Within HSE06, strontium replacing niobium (SrNb) in B-Nb2O5 in C2/c (remark: a charge may not be stable; the host's gap is unsure) is found to have a donor level (+/0) above E_v of 1.59 eV, a donor level (+/0) below E_c of 2.49 eV, an acceptor level (0/-) above E_v of 1.71 eV and an acceptor level (0/-) below E_c of 2.37 eV.
Within HSE06, S on As's site with added H near the interface of Al2O3 on As-terminated In0.5Ga0.5As(001) (depth 4.0 Å in the In0.5Ga0.5As, upper As-terminated (001) face against Al2O3, interface 1) (remark: one site in one model; this method missed its lab check) is found to have an a_iso (69Ga, atom with the most spin, q = +1) of 3757.2 MHz.
An O atom (bonded to 3 Al at 1.76 to 1.84 Å; 2.4 Å from the defect's centre; 1.0 Å into the amorphous Al2O3 from the interface) at an O vacancy (charge 0; 1.9 Å into the amorphous Al2O3 from the interface) in a stack of amorphous Al2O3 film on a β-Ga2O3(-201) substrate was studied in r2SCAN ΔSCF on HSE06 geometries (remark: atoms' shifts narrowly missed their lab check; one small model of the interface; the glass has partly ordered; includes this model's interface dipole), where its ΔE_B(O 1s) relative to the mean line in defect-free β-Ga2O3 equals -0.41 eV.
Within rev-vdW-DF2 with HSE06 band edges, manganese replacing scandium (MnSc) in cubic Sc2O3 in Ia-3 (Wyckoff site 8a, coordination number 6 with O ligands, mean distance 2.12 Å, each chemical potential equal to the energy per atom of the pure element) (remark: not checked against measurements) is found to have a midgap formation energy of 5.15 eV and a lowest-formation-energy charge state at midgap of 0.00 e.